Calculated properties

- C18H16F4N2 [#2]: r2SCAN+rVV10 d_NN(C–H) 1.08 Å, d_NN(C–N) 1.27 Å, d_NN(C–F) 1.34 Å, NN C–C separation 1.38 Å
- BaPt2Zn [#166]: r2SCAN d_NN(Pt–Zn) 2.62 Å, d_NN(Ba–Pt) 3.14 Å
- Y6NiIr5 [#65]: r2SCAN d_NN(Y–Ir) 2.94 Å, d_NN(Y–Ni) 2.95 Å
- Fe2RhAu [#47]: r2SCAN NN Fe–Fe separation 2.49 Å, d_NN(Fe–Rh) 2.62 Å, d_NN(Rh–Au) 2.75 Å
- NaCaFe2Si4O12 [P1]: r2SCAN+U d_NN(Si–O) 1.59 Å, d_NN(Fe–O) 1.96 Å, d_NN(Ca–O) 2.31 Å, d_NN(Na–O) 2.36 Å
- Ag2PdAuCl6 [#1]: r2SCAN+rVV10 d_NN(Pd–Cl) 2.31 Å, d_NN(Au–Cl) 2.37 Å, d_NN(Ag–Cl) 2.54 Å
- Tl2PuF6 [#71]: r2SCAN+U d_NN(Pu–F) 2.21 Å, d_NN(Tl–F) 2.79 Å
- C7H8S3 [#19]: r2SCAN+rVV10 d_NN(C–H) 1.08 Å, NN C–C separation 1.37 Å, d_NN(C–S) 1.71 Å
- Au9In4 [#215]: r2SCAN NN Au–Au separation 2.75 Å, d_NN(Au–In) 2.81 Å
- Ba2SrSb2 [P-3m1]: r2SCAN+rVV10 d_NN(Ba–Sb) 3.41 Å, d_NN(Sr–Sb) 3.65 Å
- Ba3Pt7Ag2 [#166]: r2SCAN d_NN(Pt–Ag) 2.78 Å, NN Pt–Pt separation 2.80 Å, d_NN(Ba–Pt) 3.21 Å, d_NN(Ba–Ag) 3.24 Å
- SrAg9Zn3 [C2/m]: r2SCAN d_NN(Ag–Zn) 2.63 Å, NN Zn–Zn separation 2.63 Å, NN Ag–Ag separation 2.81 Å, d_NN(Sr–Ag) 3.35 Å
- BaNiSn2Ge [I4mm]: r2SCAN d_NN(Ni–Ge) 2.38 Å, d_NN(Ni–Sn) 2.61 Å, d_NN(Ba–Ge) 3.42 Å
- La2RuZn4 [#129]: r2SCAN NN Zn–Zn separation 2.47 Å, d_NN(La–Ru) 2.73 Å, d_NN(La–Zn) 3.13 Å
- yttrium chromate(V) [#98]: r2SCAN+U d_NN(Cr–O) 1.69 Å, d_NN(Y–O) 2.31 Å
- Pb2MgPuO8 [#65]: r2SCAN d_NN(Pu–O) 2.00 Å, d_NN(Mg–O) 2.12 Å, d_NN(Pb–O) 2.13 Å
- Cs3UI2Cl6 [#12]: r2SCAN+U d_NN(U–Cl) 2.52 Å, d_NN(Cs–Cl) 3.58 Å, d_NN(Cs–I) 3.72 Å
- Y6AsTe3Se2 [C2/m]: r2SCAN+rVV10 d_NN(Y–As) 2.81 Å, d_NN(Y–Se) 2.86 Å, d_NN(Y–Te) 3.11 Å
- Pd2HfAl [#194]: r2SCAN d_NN(Pd–Al) 2.57 Å, d_NN(Pd–Hf) 2.83 Å
- thorium sesquisulfide [#62]: r2SCAN d_NN(Th–S) 2.86 Å
- (O2)ZrF5 [#65]: r2SCAN+rVV10 NN O–O separation 1.14 Å, d_NN(Zr–F) 2.06 Å
- AlPSe4 [#23]: r2SCAN+rVV10 d_NN(P–Se) 2.22 Å, d_NN(Al–Se) 2.40 Å
- Ti2Al3 [Fdd2]: r2SCAN NN Al–Al separation 2.66 Å, d_NN(Ti–Al) 2.68 Å
- Ca2RuN2 [C2/m]: r2SCAN d_NN(Ru–N) 1.92 Å, d_NN(Ca–N) 2.36 Å
- Ti4CuAuN2 [#187]: r2SCAN d_NN(Ti–N) 2.07 Å, d_NN(Ti–Cu) 2.71 Å, d_NN(Ti–Au) 2.84 Å
- Ba2YCr3O7 [#47]: r2SCAN+U d_NN(Cr–O) 1.96 Å, d_NN(Y–O) 2.41 Å, d_NN(Ba–O) 2.77 Å
- La2Rh3IrGa4 [#115]: r2SCAN d_NN(Ir–Ga) 2.50 Å, d_NN(Rh–Ga) 2.50 Å, d_NN(La–Rh) 3.23 Å
- NiCu2Al4 [#139]: r2SCAN d_NN(Cu–Al) 2.50 Å, d_NN(Ni–Al) 2.50 Å
- Rb2Tl3NpO6 [C2/m]: r2SCAN d_NN(Np–O) 1.96 Å, d_NN(Tl–O) 2.47 Å, d_NN(Rb–O) 2.80 Å
- MnAu5Zn6 [#71]: r2SCAN d_NN(Au–Zn) 2.69 Å, d_NN(Mn–Zn) 2.79 Å
- RhPt2Cu [#139]: r2SCAN d_NN(Pt–Cu) 2.70 Å, d_NN(Rh–Pt) 2.70 Å
- Pt3Au [#221]: r2SCAN d_NN(Pt–Au) 2.82 Å, NN Pt–Pt separation 2.82 Å